Formula & Functional & Remark & Segregation energy from its most stable site in bulk Cu (negative if bound) [eV] \\
\hline
Mn diffusion along the Σ13 (431)[-111] symmetric tilt grain boundary in fcc Cu & PBEsol & the same calculation in r2SCAN missed its lab check & -0.28 \\